First-principles data

InGaZnO$_4$ in a low-density amorphous state at 4.75 g/cm³, O atom (bonded to 2 Ga and 1 Zn; 2.89 Å from the defect) at an O vacancy holding one H (charge -1; as H on metal; the missing O was bonded to 1 In, 2 Ga and 1 Zn; nearest metals Ga at 1.9 Å, Ga at 2.2 Å, In at 2.3 Å, Ga at 2.9 Å and Zn at 3.0 Å) / HSE06 on r2SCAN geometries (remark: such values missed their lab check; a learned potential made the glass; metals trap two of the electrons, and in HSE06 such forms are almost never as stable as charge +1) / ¹⁷O C_Q 4.98 MHz
supported Ti cluster of 4 atoms on α-SiO$_2$(101) (cristobalite) with 4.9 single SiOH/nm², most stable flat-lying geometry / r2SCAN+rVV10 (remark: may include a change of the surface itself; the flat form isn't level) / shortest Ti-Ti distance in the cluster 2.42 Å / minimum distance to surface O atoms 2.05 Å / Σq_Bader over the cluster atoms 1.60 e / cluster net spin magnetic moment from Hirshfeld analysis 4.1 Bohr magnetons / cluster–substrate binding energy excluding the relaxation of the detached cluster (positive = bound) 3.83 eV